GaAlN2 in Pmc21 by an optimally tuned hybrid (PBE-based, with a spin-orbit correction) → calculated energy difference ΔE_g between the smallest direct and fundamental band gaps using the optimally tuned (OT) hybrid 0.00 eV
CrO3 in Ama2 by an optimally tuned hybrid (PBE-based) → calculated energy difference ΔE_g between the smallest direct and fundamental band gaps using the optimally tuned (OT) hybrid 0.08 eV, tuned SR EXX fraction 16.8 %, spread of the Wannier function used for tuning 1.01 Å²
CuLaTe₂ in P2₁/c by an optimally tuned hybrid (PBE-based, with a spin-orbit correction) → calculated energy difference ΔE_g between the smallest direct and fundamental band gaps using the optimally tuned (OT) hybrid 0.00 eV
ZnGeN2 in I-42d by an optimally tuned hybrid (PBE-based, with a spin-orbit correction) → calculated energy difference ΔE_g between the smallest direct and fundamental band gaps using the optimally tuned (OT) hybrid 0.00 eV
SrGeN2 in P212121 by an optimally tuned hybrid (PBE-based, with a spin-orbit correction) → calculated energy difference ΔE_g between the smallest direct and fundamental band gaps using the optimally tuned (OT) hybrid 0.00 eV
needle-like HfSe₃Sr in Pnma by an optimally tuned hybrid (PBE-based, with a spin-orbit correction) → calculated energy difference ΔE_g between the smallest direct and fundamental band gaps using the optimally tuned (OT) hybrid 0.00 eV
Cu₂KPaSe₄ in C2/m by an optimally tuned hybrid (PBE-based, with a spin-orbit correction) → calculated energy difference ΔE_g between the smallest direct and fundamental band gaps using the optimally tuned (OT) hybrid 0.32 eV
CsGaSe₂-mC16 in C2/c by an optimally tuned hybrid (PBE-based, with a spin-orbit correction) → calculated energy difference ΔE_g between the smallest direct and fundamental band gaps using the optimally tuned (OT) hybrid 0.03 eV
OsP₄Si₂ in P1 by an optimally tuned hybrid (PBE-based, with a spin-orbit correction) → calculated energy difference ΔE_g between the smallest direct and fundamental band gaps using the optimally tuned (OT) hybrid 0.27 eV
Ti(HPO₄)₂·H₂O in P2₁/c by an optimally tuned hybrid (PBE-based) → calculated energy difference ΔE_g between the smallest direct and fundamental band gaps using the optimally tuned (OT) hybrid 0.03 eV, tuned SR EXX fraction 32.5 %, spread of the Wannier function used for tuning 0.89 Å²
BaGa2Te4 in I422 by an optimally tuned hybrid (PBE-based, with a spin-orbit correction) → calculated energy difference ΔE_g between the smallest direct and fundamental band gaps using the optimally tuned (OT) hybrid 0.65 eV
GaAlSb2 in P-4m2 by an optimally tuned hybrid (PBE-based, with a spin-orbit correction) → calculated energy difference ΔE_g between the smallest direct and fundamental band gaps using the optimally tuned (OT) hybrid 0.16 eV
BaPdS₂ in I4₁/amd by an optimally tuned hybrid (PBE-based, with a spin-orbit correction) → calculated energy difference ΔE_g between the smallest direct and fundamental band gaps using the optimally tuned (OT) hybrid 0.21 eV
Cu₂MgSSe₃Si in Cm by an optimally tuned hybrid (PBE-based, with a spin-orbit correction) → calculated energy difference ΔE_g between the smallest direct and fundamental band gaps using the optimally tuned (OT) hybrid 0.00 eV
Lu2HfO4Se in R-3m by an optimally tuned hybrid (PBE-based, with a spin-orbit correction) → calculated energy difference ΔE_g between the smallest direct and fundamental band gaps using the optimally tuned (OT) hybrid 0.00 eV
ordered HfGe₀.₅Si₀.₅O₄ in I4̄m2 by an optimally tuned hybrid (PBE-based, with a spin-orbit correction) → calculated energy difference ΔE_g between the smallest direct and fundamental band gaps using the optimally tuned (OT) hybrid 0.00 eV